Computed values

An F atom (in a molecule with no bond to the surface; bonded to C; one of 3 alike) of intact adsorbed CF3COOH on α-cristobalite SiO2(101) with 2.4 OSiMe3 and 2.4 OH per nm² (coverage 0.61 per nm²) was studied in r²SCAN+rVV10 (remark: one of several forms of this termination; at best metastable, as a reacted form is lower), where its F-C bond distance equals 1.34 Å and its vertical distance above the highest heavy atom of the adsorbate-free surface equals 1.3 Å.